ordered AlSb0.125As0.875 (space group F-43m), Ir-for-Al substitution (Ir_Al), ordered alloy, 16e site, 3 As + 1 Sb neighbours at a mean 2.49 Å
functional: DD-RSH-CAM
shortest Ir–As bond length, q = -1: 2.40 angstrom
displacement of Ir from the lattice site in charge state -1: 0.22 angstrom